Simulation summary

When CdGa4Sb4S [R3m] is calculated with vdW-DF2, the volume is 32.1 Å³ per atom.